First-principles data

crystal & space group & case & functional & result & measured \\
\hline
CuAl & P-6m2, no. 187 & - & PET-OMAD-S (machine-learned potential) & formation energy -0.1 eV per atom & CuAl (η2, C2/m): formation enthalpy -39.9 kJ/mol, or -0.207 eV/atom \\
cassiterite (stannic oxide) & - & neutral oxygen self-interstitial, 24 atoms/cell & PBEsol & largest displacement magnitude among host-lattice atoms 0.724 Å & - \\
thortveitite-type manganous pyrophosphate & - & - & HSE03 & computed bandgap 4.2 eV & - \\
AuZnGe2 & Pmn2_1, no. 31 & (100)-oriented surface, 8.0 Å thick film & LDA & DOS within ~0.2 eV of EF 0.339 states/eV per atom & - \\
VC (vanadium monocarbide) & Immm, no. 71 & - & PBEsol & DOS within ~0.4 eV of EF 0.542 states/eV per atom; Drude plasma energy ħω_p averaged over directions 6.236 eV; ρ × λ (directional average) 6.329 10⁻¹⁶ Ω m² & - \\
ordered Cd0.5Zn0.5Te & R3m, no. 160 & (11-20)-oriented surface, 8.9 Å thick film & RPBE & VBM depth below vacuum 5.1 eV & - \\
ordered Zr0.2Ti0.8N & Immm, no. 71 & (001)-oriented surface, 7.6 Å thick film & optB88-vdW & DOS within ~0.2 eV of EF 0.566 states/eV per atom & - \\
MoWS3Te & P3m1, no. 156 & neutral sulfur on the tellurium site, 24-atom simulation cell, with respect to the elemental phases & rev-vdW-DF2 & energy of formation -1.6 eV & - \\